First-principles data

(101)-oriented alpha-cristobalite SiO2 with a silanol number of 4.9 OH/nm2 (all single silanols), reaction O-H* + GeF4 → O-GeF3* + HF (first ligand exchange), computational cell spanning 1.63 nm^2 / HSE06-D3(BJ)//r2SCAN+rVV10 (remark: not checked against measurements) / adsorption energy before reaction (negative if bound) -0.53 eV / reaction energy (from the separated reactants to the separated products) -0.23 eV
OH-terminated amorphous HfO2 (6.7 OH nm⁻²), band of the O-H stretch of OH bonded to Hf and Mo (one mode per cell) at the reacting site after the step O-H* + MoO2Cl2 → O-MoO2Cl* + HCl, slab model with a cell area of 1.2 nm² / PBEsol (remark: not checked against measurements; one small patch, and a learned potential made the glass; the product may have lower forms) / infrared intensity (per cell, field normal to the surface) 3.3 km/mol
hafnon (HfSiO4), complex formed by an interstitial H atom and a La atom occupying a Hf lattice site, charge +1, spin 1/2, about C1 symmetry, nucleus: Si with 4 O at 1.61 to 1.66 Å, 2.83 Å from the atom with the most spin / r2SCAN on HSE06 geometries (remark: the defect's images may have set the spin's place) / net spin on the atom (in its Voronoi cell) -0.004 electrons
(111)-oriented CoSi2 with a bare surface ending in the atomic planes Si, Co, Si, surface Si atom (bonded to 3 Co and 2 Si, and to Cl of the adsorbate; level with the adsorbate-free surface's top heavy atom) beside intact adsorbed MoOCl4, 0.91 nm⁻² coverage / r2SCAN ΔSCF on r2SCAN+rVV10 geometries (remark: its lab check passed, but had no case like this; partly dissociated, with a bond stretched by over 18%; at best metastable, as a reacted form is lower) / core-level Si 2p3/2 binding energy (from the Fermi level, calibrated to one measured line) 99.52 eV / core-level Si 2p3/2 binding-energy shift (relative to the substrate's own line) 0.14 eV / initial-state part of the Si 2p3/2 shift (relative to the substrate's own line) 0.25 eV / final-state (screening) part of the Si 2p3/2 shift (relative to the substrate's own line) -0.11 eV
indium gallium oxide (amorphous, 3 In per 1 Ga), In atom (bonded to 6 O; 3.43 Å from the defect) at an O vacancy holding one H (charge +1; as H on metal; the missing O was bonded to 3 In and 1 Ga; nearest metals Ga at 1.8 Å, In at 2.2 Å, In at 2.3 Å, In at 2.8 Å and Ga at 3.4 Å) / LAK on r2SCAN geometries (remark: such values missed their lab check, which had only other elements; a learned potential made the glass; the sign means little, as η is near 1) / quadrupole coupling C_Q of ¹¹⁵In -186 MHz
Rh(acac)3 adsorbed on Rh(211) precovered with 5.6 CO per nm², 1.78 nm² cell, acac: acetylacetonate / RPBE//rev-vdW-DF2 (remark: the same calculation in rev-vdW-DF2 missed its lab check on clean surfaces) / adsorption energy (negative if bound) 1.91 eV / change in adsorption energy from the clean surface (positive if weaker) 1.88 eV
wurtzite ZnO(10-10) hydroxylated to 3.0 terminal and 3.0 bridging OH plus 3.0 adsorbed H2O per nm², O atom (in CHO2; bonded to C, and to Zn of the surface) of reacted HCOOH (split into CHO2 (on Zn) and H (on O)), 0.75 nm⁻² coverage / PBEsol ΔSCF on r2SCAN+rVV10 geometries (remark: not checked against measurements; other products may be lower) / core-level O 1s binding-energy shift (relative to O bonded to C in gaseous HCOOH) -2.42 eV
B* on Al-terminated NiAl(100), lowest-energy site at a coverage of 1.5 B/nm² / RPBE on rescaled rev-vdW-DF2 geometries (remark: the same calculation in rev-vdW-DF2 missed its lab check on pure metals; the clean slab may be magnetic) / adsorption energy (B taken from gaseous BH3 minus 3/2 H2, negative if exothermic) -0.93 eV
amorphous In-Ga-Zn-O (In:Ga:Zn = 2:3:1), Ga atom (bonded to 4 O; 3.84 Å from the defect) at an O vacancy holding one H (charge -1; as H on metal; the missing O was bonded to 1 In and 2 Ga; nearest metals In at 1.8 Å, Ga at 1.8 Å, Ga at 2.4 Å, Zn at 2.8 Å and In at 2.9 Å) / r2SCAN (remark: not checked against measurements; a learned potential made the glass; metals trap two of the electrons, and in HSE06 such forms are almost never as stable as charge +1; without the cell's charged background, about 0.2 eV higher per unit of positive charge; with the core hole its sign may differ) / initial-state Ga 1s binding-energy shift (relative to its element's mean in the defect-free film) 0.06 eV / initial-state Ga 1s binding-energy shift (relative to the same atom without the defect) -0.04 eV
a-Si:H with C_H = 10 at.% (simulation cell: H12Si108), one Xe atom, at one cell's bottleneck, in a ring of 16 Si atoms, centred 1.33 Å from the nearest atom of the undisturbed glass, closest contact Xe to H 2.43 Å, at the transition state / r2SCAN+rVV10 (remark: a learned potential made the glass) / Bader charge of Xe 0.03 e / largest displacement of an atom of the glass 1.23 Å / strain energy of the glass 1.94 eV
amorphous In-Ga-Zn-O (In:Ga:Zn = 4:1:1), O atom (bonded to 3 In; 2.15 Å from the defect) at interstitial H (charge -1; as a hydroxyl; nearest metals In at 2.6 Å, In at 2.7 Å, In at 2.8 Å, Zn at 3.2 Å and In at 3.2 Å) / LAK on r2SCAN geometries (remark: such values missed their lab check; a learned potential made the glass; it may ionize in a larger cell; metals trap two of the electrons, and in HSE06 such forms are almost never as stable as charge +1) / quadrupole coupling C_Q of ¹⁷O 2.84 MHz
alpha-Al2O3 (R-3c), C on Al's site next to C on O's site, charge 0, spin 1/2, about C1 symmetry, nucleus: O with 1 C at 1.37 Å and 3 Al at 2.00 to 2.16 Å, 2.36 Å from the atom with the most spin / HSE06 / principal ¹⁷O hyperfine value (smallest in size) -7.60 MHz / principal ¹⁷O hyperfine value (middle in size) -9.24 MHz / principal ¹⁷O hyperfine value (largest in size) -27.2 MHz / core-polarization part of the isotropic ¹⁷O hyperfine coupling 4.04 MHz